Simulation summary

According to r2SCAN meta-GGA, Cl at a vacancy of Cu near Cu on Al's site in CuAl (C2/m) (replacing one 2d Al atom, cell with β = 125°) has a displacement of the Cl atom from the nearest ideal Cu lattice site of 1.35 Å.